{"compound": "ZrCoH2", "space_group": "Cmmm", "method": "PET-OMat-S (machine-learned potential)", "bulk modulus [GPa]": 153}
{"compound": "Si5Sn7", "space_group": "C2, monoclinic", "method": "DFT (PBE)", "calculated min. direct gap [eV]": 0.268}
{"compound": "monoclinic AlGaO3", "system": "+3.6% (010) biaxial strain", "method": "DFT (PBE)", "longest Al bond length in the first coordination shell [Å]": 1.865, "ε⊥ (normal to the (010) plane) [%]": -1.626}
{"compound": "AsLi2Na", "space_group": "Fm-3m, cubic", "method": "DFT-LDA", "lowest q = 0 optical phonon frequency ν_opt (minus sign if imaginary) [1/cm]": 161.3, "mean high-frequency relative permittivity": 7.755, "n∞ (orientational average)": 2.785, "linear birefringence (e-ray index minus o-ray index)": 0.000}
{"compound": "FeNi", "space_group": "Pmmm, orthorhombic", "method": "DFT (PBEsol)", "calculated E_gap [eV]": 0.0}
{"compound": "As2CdSrZn", "space_group": "P3m1, trigonal", "system": "+3% biaxial strain parallel to (0001), zero out-of-plane strain", "method": "r2SCAN+D4", "lowest q = 0 optical phonon frequency ν_opt (minus sign if imaginary) [1/cm]": 60.60}
{"compound": "B2 cobalt aluminide", "space_group": "Pm-3m, cubic", "system": "+0.5% (110) biaxial strain", "method": "EAM (force field)", "energy difference ΔE with respect to the unstrained lattice [meV/atom]": 0.588, "mean in-plane stress σ∥ (positive = tensile) [GPa]": 1.704}
{"compound": "WMoSe2Te2", "space_group": "P3m1", "method": "DFT-LDA", "harmonic mean of the directional hole effective masses [m0]": 1.039}
{"compound": "barium indium niobate (Ba2InNbO6)", "space_group": "P4/mmm, tetragonal", "method": "revPBE", "remark": "doubtful", "CBM effective mass [m0]": 0.46}
{"compound": "Nb7Co6", "space_group": "R-3m", "system": "+1.5% biaxial strain in the (0001) plane", "method": "PET-OMat-S (machine-learned potential)", "average volume per atom [Å³ per atom]": 15}
{"compound": "Ga2AsSb", "space_group": "R3m", "system": "on the lattice of In2AsSb", "method": "DFT (PBE)", "remark": "doubtful", "density of states N(E) averaged over approximately EF ± 0.2 eV [states/eV per atom]": 0.093}
{"compound": "Mg3S2Se2Zn", "space_group": "I4/mmm, tetragonal", "system": "uniaxial [100] strain of +0.75%", "method": "DFT (PBE)", "remark": "doubtful: the gap is so narrow that the bands may be inverted", "harmonic mean of the directional hole effective masses [m0]": 0.412}
{"compound": "FeMnNi6", "space_group": "Cmmm, orthorhombic", "method": "SevenNet-0 (machine-learned potential)", "average volume per atom [Å³ per atom]": 11}
{"compound": "HfO4Sn", "space_group": "R-3m, rhombohedral", "method": "DFT (PBEsol)", "harmonic mean of the directional hole effective masses [m0]": 1.107}
{"compound": "w-boron arsenide", "system": "-2% (0001) biaxial strain", "expt.": "unstrained BAs (F-43m): smallest direct gap = 4.12 eV (298 K, ellipsometry)", "method": "HSE06@PBE", "calculated min. direct gap [eV]": 3.396}
{"compound": "CoNiSi2", "space_group": "P2_1, monoclinic", "method": "DFT-LDA", "E_f [eV per atom]": -0.7}
{"compound": "AlCo2LiO4", "space_group": "C2/m, monoclinic", "method": "rigid-ion Morse (force field)", "average volume per atom [Å³ per atom]": 9}
{"compound": "N2TiZr", "space_group": "R-3m, rhombohedral", "system": "lattice fixed to that of ZrMoN2", "method": "r2SCAN meta-GGA", "density of states N(E) averaged over approximately EF ± 0.2 eV [states/eV per atom]": 0.403, "⟨vF⟩ [10⁵ m/s]": 6.476}
{"compound": "Cd2SSe", "space_group": "P-4m2", "method": "DFT (PBEsol)", "calculated min. direct gap [eV]": 0.615}
{"compound": "CoFe", "space_group": "Cmmm, orthorhombic", "system": "uniaxial [001] strain of -0.5%", "expt.": "unstrained CoFe (ordered CsCl type, Pm-3m): ordered moment = 3.05 μB (for Fe, approximate)", "method": "DFT (PBE)", "density of states N(E) averaged over approximately EF ± 0.2 eV [states/eV per atom]": 0.861, "⟨vF⟩ [10⁵ m/s]": 3.601, "DOS spin polarization near EF [%]": -61.50, "largest single-site spin moment (m_max) [μ_B]": 2.531}
{"compound": "CaF2-type cobalt disilicide", "system": "-1% (001) biaxial strain", "method": "DFT-LDA", "lowest q = 0 optical phonon frequency ν_opt (minus sign if imaginary) [1/cm]": 336.3}
{"compound": "BaInSi2Ti", "space_group": "Cmmm, orthorhombic", "method": "PET-OMat-S (machine-learned potential)", "average volume per atom [Å³ per atom]": 24}
{"compound": "Co2Fe2MnNi7", "space_group": "Amm2, orthorhombic", "system": "-2.4% (001) biaxial strain", "method": "MEAM (force field)", "energy difference ΔE with respect to the unstrained lattice [meV/atom]": 14.22, "mean in-plane stress σ∥ (positive = tensile) [GPa]": -8.573}
{"compound": "MgZn3O4", "space_group": "Cm", "system": "+1.2% biaxial strain in the (100) plane", "method": "MACE-MPA-0 (machine-learned potential)", "energy difference ΔE with respect to the unstrained lattice [meV/atom]": 2.243, "mean in-plane stress σ∥ (positive = tensile) [GPa]": 2.379}